DFT results

[HSE06 on r²SCAN geometries] a-InZnO (In:Zn = 1:3), Zn atom (bonded to 4 O at 1.93 to 1.97 Å), defect-free quenched configuration #1 (remark: such values missed their lab check; a learned potential made the glass): quadrupole coupling C_Q of ⁶⁷Zn = -12.1 MHz